DFT results

With GGA-PBEsol, we obtain for H replacing O in bromellite (beryllia) (net charge +1 e) a distance from H to Be (the 3 nearest Be) of 1.77 Å, a stretching force constant between H and Be (the 3 nearest Be) of -0.7 eV/Å², a distance from H to Be (the 4th nearest Be) of 1.89 Å and a stretching force constant between H and Be (the 4th nearest Be) of -1.2 eV/Å².